First-principles data

| Compound | Space group | System | Theory | Remark | Result |
|---|---|---|---|---|---|
| N<sub>2</sub> adsorbed on the Rh(211) surface | - | - | r2SCAN+rVV10//rev-vdW-DF2 | the same calculation in rev-vdW-DF2 missed its lab check on binding energies; the slab's lower magnetic state isn't used | ΔG of adsorption at 200 °C and a pressure of 10 Pa, harmonic adsorbate model 0.13 eV; ΔG of adsorption at 300 °C and a pressure of 10 Pa, harmonic adsorbate model 0.34 eV; ΔG of adsorption at 400 °C and a pressure of 10 Pa, harmonic adsorbate model 0.55 eV |
| amorphous In-Zn oxide (In:Zn = 1:3) | - | O atom (bonded to 4 Zn; 2.62 Å from the defect) at interstitial H (charge -1; as H on metal; nearest metals Zn at 1.8 Å, Zn at 1.9 Å, In at 2.1 Å, Zn at 2.9 Å and Zn at 3.0 Å) | r²SCAN | not checked against measurements; a learned potential made the glass; usually not the lowest form at this charge; without the cell's charged background, about 0.2 eV higher per unit of positive charge; with the core hole its sign may differ | O 1s BE shift (initial state only) vs. mean O BE of the defect-free film -0.45 eV; O 1s binding energy shift in the initial-state approximation, relative to the same atom without the defect -0.38 eV |
| Cl_O substitutional defect in an Pt(111)/amorphous HfO<sub>2</sub>/Pt(111) metal-insulator-metal stack | - | interface 1, 2.1 Å from the electrode's outermost plane, site bonded to 2 Hf and 1 Pt, 9.9×10¹³ /cm² | PBEsol | one site in one model; includes another atom's leaving its site; includes a wider rearrangement of the stack; another form of the defect shifts it differently; only its sign was checked against measurements | electron barrier shift (positive for an increase in effective work function) -0.39 eV |
| AlSb | F-43m | Be on Al's site, charge -1, no free-carrier scattering, 1e20 defects/cm³ | r2SCAN + T-matrix and Boltzmann transport | this method missed its lab check on dopants that give free carriers; the defect's scattering is probably a little low | phonon thermal conductivity at 300 K with mean free paths limited to 20 nm by boundary scattering 5.52 W/m·K; phonon thermal conductivity at 300 K with mean free paths limited to 100 nm by boundary scattering 14.3 W/m·K; phonon thermal conductivity at 300 K with mean free paths limited to 1000 nm by boundary scattering 31.1 W/m·K |
| gas-phase dissociative ionization e⁻ + HfMeCl2 → HfMeCl + Cl⁺ + 2 e⁻ | - | - | CCSD(T)//ωB97X-D3(BJ) | not checked against measurements; spin-contaminated | thermodynamic threshold energy at 0 K 18.10 eV |
| a free-standing (010) film of 6 cation layers cut from polar orthorhombic (Pca21) ZrO2 | - | polar axis c, with 1 HF taken up on each face per 27 Å² cell | r2SCAN+rVV10 | not checked against measurements | deviation of the cation interplanar spacing d_1,2 from its bulk value (planes indexed from the surface, averaged over the two film surfaces) -1.4 %; deviation of the cation interplanar spacing d_2,3 from its bulk value (planes indexed from the surface, averaged over the two film surfaces) 0.3 %; deviation of the cation interplanar spacing d_3,4 from its bulk value (planes indexed from the surface, averaged over the two film surfaces) -0.6 % |
| O/GaN(10-10) (atomic adsorption, surface precovered with one OH per top Ga and one H per top N) | - | adsorbate surface density 1.01 × 10¹⁸ m⁻² | rev-vdW-DF2//r2SCAN+rVV10 | not checked against measurements; a bond of the surface opens | ΔE<sub>ads</sub> (negative means binding) -2.55 eV; adsorption energy E<sub>ads</sub>, with ½ E(O<sub>2</sub>) as the adsorbate reference 0.53 eV |
| H-terminated Si<sub>0.5</sub>Ge<sub>0.5</sub>(100)-(2×1) with one H per dimer atom | - | reaction Si-H* + SiH2Cl2 → Si-SiH2Cl* + HCl (ligand exchange on a hydrogen-ended surface), in-plane supercell area 1.22 nm² | transition-state theory on r2SCAN+rVV10 | not checked against measurements; one random arrangement of the alloy | lg(k/s⁻¹), adsorbed state → TS, at 300 °C -2.9; lg(k/s⁻¹), adsorbed state → TS, at 400 °C -0.5 |
| the aqueous cleavage of the Si-O bond of Si(OSiH3)2F-OSiH3 (a cluster model of SiO2) by HF with H3O⁺ | - | 3 further explicit waters, etchant at 1 mol/L, its parts already together, associative path | LC-ωPBE-D3(BJ)/SMD//B3LYP-D4 | this method missed its lab check | free energy of the pre-reaction complex with respect to the isolated reactants at 25 °C 34.2 kJ mol⁻¹; ΔG at 25 °C from the separated reactants to the first transition state (Si–F bond formation with hydrogen transfer) 68.9 kJ mol⁻¹; free energy of intermediate 1 (adduct) at 25 °C with respect to the separated reactants 61.9 kJ mol⁻¹; Gibbs free energy change from the isolated reactants to the second transition state (hydrogen transfer) at 25 °C 58.7 kJ mol⁻¹; relative Gibbs energy of the adduct INT2 (25 °C, separated reactants as zero) 54.8 kJ mol⁻¹; Gibbs free energy of the product complex relative to the separated reactants at 25 °C 31.8 kJ mol⁻¹ |
| third transition state in the aqueous cleavage of the Si-N bond of Si(NHSiH3)F2-NHSiH3 (a cluster model of silicon nitride) by HF with H3O⁺ | - | 3 further explicit waters, etchant at 1 mol/L, its parts already together, associative path; at this point: H transfer | ωB97M-V/SMD//B3LYP-D4 | - | Si-N Wiberg bond order (bond to the leaving group) 0.57; partial charge on the central Si from IAO population analysis 1.96 e; IAO atomic charge on the departing N atom -0.96 e |
| lone copper adatom at a B step on Cu(111) whose edge has zinc in every second site | - | - | r2SCAN+rVV10 | the added element's arrangement is assumed | shortest distance to an Cu atom at the bottom of the step 2.36 Å; q<sub>B</sub> at the foot of the step -0.01 e; Hirshfeld spin moment, absolute value, at the step's foot 0.00 μ_B |
| InGaZnO<sub>4</sub> (amorphous) | - | O atom (neighbours Zn at 1.94 Å (which has 4 O), In at 2.14 Å (5 O), In at 2.14 Å (5 O), In at 2.34 Å (7 O)), quenched sample no. 7, free of defects, convolved with a 1 eV broadening function, energies calibrated on the observed peak of ZnO | LAK with a full core hole on r2SCAN geometries | not checked against measurements; a learned potential made the glass | X-ray absorption cross-section σ at O K-edge peak 1 of 3 0.88 Mb; O K-edge XAS intensity at the top of peak 2 of 3 (as a cross section) 0.66 Mb; maximum cross-section of the 3rd of 3 peaks in the O K-edge absorption spectrum 0.81 Mb |
| gaseous ZrEtCl | - | name: chloro(ethyl)zirconium | PBE0-D3(BJ)//ωB97X-D3(BJ) | not checked against measurements | anion vertical detachment energy 0.83 eV |
| gaseous Sr(O2CH) | - | name: (formato)strontium | binary-encounter-Bethe (BEB) theory on Hartree-Fock orbitals with an ωB97M-V threshold | not checked against measurements | total ionisation cross section σ<sub>ion</sub> for 8 eV electrons 2.40 Å²; total ionisation cross section σ<sub>ion</sub> for 10 eV electrons 3.44 Å²; total ionisation cross section σ<sub>ion</sub> for 12 eV electrons 4.09 Å²; total ionisation cross section σ<sub>ion</sub> for 15 eV electrons 5.03 Å²; total ionisation cross section σ<sub>ion</sub> for 20 eV electrons 6.27 Å²; total ionisation cross section σ<sub>ion</sub> for 30 eV electrons 7.85 Å² |
| Mo(110)-(2×1) with 0.5 ML of O in threefold hollow sites | - | surface Mo atom (bonded to O, H and 10 Mo; 1.2 Å below the adsorbate-free surface's top heavy atom; one of 2 alike) beside the adsorbed product of the step H2 → H* + H* (H2 dissociates at a bond to H), adsorbed at a surface density of 0.89 × 10¹⁴ per cm² | PBEsol ΔSCF on r2SCAN+rVV10 geometries | the product may have lower forms | Mo 3d5/2 core-level binding energy relative to E<sub>F</sub> (calibrated against one experimental peak) 228.02 eV; binding energy offset of the molybdenum 3d5/2 photoemission peak from the substrate's own peak 0.12 eV |
| Si (elemental silicon) | - | C interstitial complexed with a Ga substitutional (C<sub>i</sub>–Ga<sub>Si</sub>), net magnetization 1 μB (q = 0), 0 μB (q = -1), metastable geometry for q = 0 | HSE06 | such energies were too low in their lab check | E<sub>em</sub> for electron capture at q = 0 (vertical, if radiative) 0.36 eV; vertical excitation energy from the defect level to the CBM, initial charge state -1 0.57 eV; classical (Franck-Condon) emission energy for radiative hole capture at charge -1 0.57 eV; vertical photoionisation energy for hole release from charge state 0 0.78 eV |
| the gas-phase dissociative electron attachment e⁻ + WO(NMe2)2 → W(NMe2)2 + O⁻ | - | - | r2SCAN-D4//ωB97X-D3(BJ) | not checked against measurements; a ground state's spin is unsure | thermodynamic threshold energy at 0 K 6.79 eV |
| bare TiN(100) slab | - | reaction C2H3O2* → CH3* + CO2 at a full inhibitor layer of acetic acid (bound by AcOH → C2H3O2* + ½ H2; 5.6 per nm²), in-plane cell area 1.78 nm² | optB88-vdW//r2SCAN+rVV10 | r2SCAN+rVV10 missed its lab check on layers' densities and losses; a higher saddle may lie on the way | activation energy barrier 2.53 eV |
| amorphous In2O3 | - | In atom (neighbours O at 2.08, 2.13, 2.16, 2.20 and 2.23 Å; nearest metal In at 3.08 Å; 4.96 Å from the defect) at an O vacancy holding one H (charge 0; as H on metal; the missing O was bonded to 3 In; nearest metals In at 2.1 Å, In at 2.5 Å, In at 2.5 Å, In at 3.3 Å and In at 3.6 Å) | LAK on r2SCAN geometries | not checked against measurements; a learned potential made the glass; it may ionize in a larger cell; the isotropic part lacks core polarization; this form is never the stable one in HSE06 | isotropic hyperfine constant A<sub>iso</sub> of ¹¹⁵In 86.0 MHz; A<sub>min</sub>(¹¹⁵In) (hyperfine principal value of smallest magnitude) 82.0 MHz; principal ¹¹⁵In hyperfine coupling constant of intermediate magnitude 83.0 MHz; strongest principal hyperfine coupling to the indium-115 nucleus 92.0 MHz |
| O-doped GaAs (F-43m, 3.4×10²⁰ cm⁻³, 1.56% of As sites substituted) | - | neutral dopants on a regular lattice, r2SCAN cell of the dopant-free crystal, SOC off | r²SCAN | not checked against measurements; one dopant per cell can't show mixed charge states | no. of free carriers per dopant (host conduction or valence band) 0.00 |
| SiCl on the Si-terminated (111) surface of C54-phase TiSi<sub>2</sub> | - | - | rev-vdW-DF2 | - | net charge of the adsorbed species by Bader analysis -0.38 e; adsorption-induced work function shift Δφ for a surface area of 1.36 nm² per adsorbate 0.12 eV; highest adsorbate normal-mode frequency (harmonic approximation) 516 cm^-1 |
| electron-induced heterolytic cleavage BCl<sub>3</sub>(OH<sub>2</sub>) → BCl<sub>2</sub>(OH<sub>2</sub>)⁺ + Cl⁻ in the gas phase | - | - | CCSD(T)//ωB97X-D3(BJ) | not checked against measurements | thermodynamic threshold energy at 0 K 7.11 eV |
| interstitial H near the interface of amorphous HfO2 on amorphous Al2O3 | - | 1.4 Å into the amorphous Al2O3 from interface 2, bonded to 1 O at charge +1, bonded to 2 Hf at charge -1 | HISS | one site in one model; a metastable level in HSE06; the H stays a proton, with its electrons on the stack's own atoms; the same calculation in HSE06 missed its lab check | trap energy E<sub>T</sub> − E<sub>V</sub> for the +1/0 transition, with respect to the a-HfO<sub>2</sub> valence band 5.18 eV |
| amorphous SiO<sub>2</sub> surface carrying 4.1 × 10¹⁴ OH/cm² | - | band of the bend of CH bonded to two C (mixed with the C-C stretch of CH bonded to two C; the highest in wavenumber of 6 such; one mode per cell) at the reacting site after the step O-H* + SiPh(OMe)3 → O-SiPh(OMe)2* + MeOH, 1.5 nm² per periodic cell | r2SCAN+rVV10 | such values missed their lab check in r2SCAN+rVV10; one small patch, and a learned potential made the glass; the product may have lower forms | harmonic frequency 1512 cm^-1; harmonic frequency of the deuterated isotopologue (D replacing H) 1376 cm^-1 |